First-principles data

PBEsol on HSE06 geometries gives W_{Hf} in monoclinic HfO2 (charge +1, spin 1/2, about C1 symmetry, nucleus: Hf with 7 O at 2.03 to 2.23 Å, 3.92 Å from the atom with the most spin) (remark: hardly checked against measurements for such a metal; the isotropic part lacks core polarization) an isotropic ¹⁷⁷Hf hyperfine coupling a of 7.33 MHz and an axial ¹⁷⁷Hf hyperfine coupling b (A∥ = a + 2b) of 0.44 MHz.